Computed values

1. Si(100)-(2×1), with one H on each dimer atom, then modified (added HF: 2.5 per nm²), recoil ejection of H from the surface, kick along the outward normal to the H atom, which has 1 H-Si bond to the surface and lies 0.31 Å below the highest atom, 1.18 nm² cell at 0 K: HSE06 on r²SCAN geometries (remark: the same calculation in r2SCAN missed its lab check on differences between elements' cohesive energies) ΔE for removal of neutral H to infinity (all atoms frozen) 3.49 eV
2. Pt(110) without adsorbates, recoil ejection of Pt from the surface, outward normal recoil of the highest atom, an Pt with 7 Pt-Pt surface bonds, cell area 0.87 nm², 0 K: r²SCAN+rVV10 on r²SCAN geometries (remark: the same calculation in r2SCAN missed its lab check on differences between elements' cohesive energies; r2SCAN probably overstates the slab's magnetism) ΔE for removal of neutral Pt to infinity (all atoms frozen) 6.49 eV
3. initially bare α-quartz SiO2(0001), closed by siloxane bridges, then modified (added HCl: 0.7 per nm²), recoil ejection of SiCl from the surface, kick along the outward normal to the group SiCl as a whole, which has 3 Si-O bonds to the surface and whose Si lies 1.94 Å below the highest atom, 1.44 nm² cell at 0 K: r²SCAN+rVV10 on r²SCAN geometries (remark: not checked against measurements) frozen-geometry removal energy E_rem of neutral SiCl 15.82 eV
4. initially bare monoclinic HfO2(-111), then modified (O replaced by 2 Cl: 3.1 per nm²), recoil ejection of Hf from the surface, kick along the outward normal to the Hf atom, which has 4 Hf-O and 2 Hf-Cl bonds to the surface and lies 2.33 Å below the highest atom, 1.31 nm² cell at 0 K: r2SCAN (remark: not checked against measurements) ΔE for removal of neutral Hf to infinity (all atoms frozen) 23.28 eV
5. fluorinated α-Al2O3(0001), with 15.3 bridging F per nm², then modified (O replaced by 2 F: 0.7 per nm²), recoil ejection of AlF from the surface, outward momentum normal to the surface imparted to the entire AlF moiety, attached via 3 Al–F bonds with its Al lying 1.63 Å beneath the topmost atom, 1.37 nm² simulation cell, 0 K: r2SCAN (remark: not checked against measurements) frozen-geometry removal energy E_rem of neutral AlF 13.19 eV
6. (110) surface of aluminum, initially bare, with 4.4 oxygen atoms added per square nanometer, recoil ejection of O from the surface, momentum imparted along the outward normal to the topmost atom, O, held to the surface by 2 O-Al bonds, 0.90 nm² surface cell at 0 K: RPBE on r²SCAN geometries (remark: the same calculation in r2SCAN missed its lab check on differences between elements' cohesive energies) ΔE for removal of neutral O to infinity (all atoms frozen) 8.00 eV
7. initially bare cubic TaN(100), then modified (added O: 5.2 per nm²), recoil ejection of N from the surface, N bonded to 3 Ta atoms of the slab and 0.81 Å lower than the highest atom, initial velocity along the outward normal, 0.77 nm² supercell, T = 0 K: r2SCAN (remark: not checked against measurements; r2SCAN probably overstates the slab's magnetism) ΔE for removal of neutral N to infinity (all atoms frozen) 8.06 eV
8. (110) surface of tungsten, initially bare, with 1.2 hydrogen atoms added per square nanometer, recoil ejection of W from the surface, out-of-plane outward kick to W, surface bonds 10 W-W and 1 W-H, 1.10 Å below the highest atom, 0.85 nm² cell, T 0 K: RPBE on r²SCAN geometries (remark: the same calculation in r2SCAN missed its lab check on differences between elements' cohesive energies; the free atom's calculated spin isn't the real one's) ΔE for removal of neutral W to infinity (all atoms frozen) 9.38 eV
9. F-modified Ge(100) (12.5 F atoms/nm² added to the clean p(2×2) buckled-dimer surface), recoil ejection of GeF from the surface, GeF kicked collectively along the outward normal, 2 Ge–Ge + 2 Ge–F bonds to the surface, Ge depth 1.73 Å below the top atom, cell area 1.28 nm², 0 K: HSE06 on r²SCAN geometries (remark: the same calculation in r2SCAN missed its lab check on differences between elements' cohesive energies) frozen-geometry removal energy E_rem of neutral GeF 5.18 eV
10. monolayer of MoS2, then modified (S replaced by 2 O: 2.9 per nm²), recoil ejection of O from the surface, outermost O atom with 1 O-Mo bond to the surface, recoil along the outward surface normal, 1.40 nm² cell, 0 K: HSE06 on r²SCAN geometries (remark: not checked against measurements) ΔE for removal of neutral O to infinity (all atoms frozen) 5.66 eV
11. rearranged form of fluorinated β-Ga2O3(010), with terminal F and bridging F, recoil ejection of O from the surface, kick along the outward normal to the O atom, which has 4 O-Ga bonds to the surface and lies 3.01 Å below the highest atom, 1.37 nm² cell at 0 K: HSE06 on r²SCAN geometries (remark: not checked against measurements) ΔE for removal of neutral O to infinity (all atoms frozen) 8.00 eV
12. initially bare Cu(111), then modified (added O: 1.5 per nm²), recoil ejection of Cu from the surface, kick along the outward normal to the Cu atom, which has 9 Cu-Cu and 1 Cu-O bonds to the surface and lies 1.09 Å below the highest atom, 0.66 nm² cell at 0 K: r²SCAN+rVV10 on r²SCAN geometries (remark: the same calculation in r2SCAN missed its lab check on differences between elements' cohesive energies) ΔE for removal of neutral Cu to infinity (all atoms frozen) 5.47 eV
13. (110) surface of molybdenum, initially bare, with 10.7 hydrogen atoms added per square nanometer, recoil ejection of H from the surface, momentum imparted along the outward normal to the topmost atom, H, held to the surface by 3 H-Mo bonds, 0.84 nm² surface cell at 0 K: r²SCAN+rVV10 on r²SCAN geometries (remark: the same calculation in r2SCAN missed its lab check on differences between elements' cohesive energies) ΔE for removal of neutral H to infinity (all atoms frozen) 3.22 eV
14. (0001) surface of 4H-SiC with every top-layer Si capped by a single H, recoil ejection of C from the surface, C bonded to 4 Si atoms of the slab and 2.10 Å lower than the highest atom, initial velocity along the outward normal, 0.98 nm² supercell, T = 0 K: r2SCAN (remark: not checked against measurements) ΔE for removal of neutral C to infinity (all atoms frozen) 13.23 eV
15. bare anatase TiO2(101), recoil ejection of O from the surface, momentum imparted along the outward normal to the topmost atom, O, held to the surface by 2 O-Ti bonds, 1.16 nm² surface cell at 0 K: HSE06 on r²SCAN geometries (remark: not checked against measurements) ΔE for removal of neutral O to infinity (all atoms frozen) 8.02 eV
16. TiN (100) (bare starting surface, added oxygen coverage 8.4 nm⁻²), recoil ejection of O from the surface, momentum imparted along the outward normal to the topmost atom, O, held to the surface by 2 O-Ti bonds, 0.71 nm² surface cell at 0 K: r²SCAN+rVV10 on r²SCAN geometries (remark: not checked against measurements) ΔE for removal of neutral O to infinity (all atoms frozen) 8.81 eV
17. Si0.5Ge0.5(100) with OH on each dimer's Si and H on its Ge, alternating sides along the row, recoil ejection of GeH from the surface, outward momentum normal to the surface imparted to the entire GeH moiety, attached via 3 Ge–Si bonds with its Ge lying 2.14 Å beneath the topmost atom, 1.22 nm² simulation cell, 0 K: RPBE on r²SCAN geometries (remark: not checked against measurements) frozen-geometry removal energy E_rem of neutral GeH 5.36 eV
18. Ir(111), with a quarter layer of O in fcc hollows (2×2), recoil ejection of IrO from the surface, kick along the outward normal to the group IrO as a whole with ligands that it shared with its neighbours, which has 9 Ir-Ir and 2 O-Ir bonds to the surface and whose Ir lies 1.22 Å below the highest atom, 1.02 nm² cell at 0 K: RPBE on r²SCAN geometries (remark: the same calculation in r2SCAN missed its lab check on differences between elements' cohesive energies) frozen-geometry removal energy E_rem of neutral IrO 8.43 eV
19. HCl-modified (3.4 nm⁻²) reconstructed a-Si3N4 surface with NH2 and NH, recoil ejection of SiCl(NH2) from the surface, outward momentum normal to the surface imparted to the entire SiCl(NH2) moiety, attached via 2 Si–N bonds with its Si lying 1.89 Å beneath the topmost atom, 1.16 nm² simulation cell, 0 K: PBEsol on r²SCAN geometries (remark: not checked against measurements; a learned potential made the glass) frozen-geometry removal energy E_rem of neutral SiCl(NH2) 8.30 eV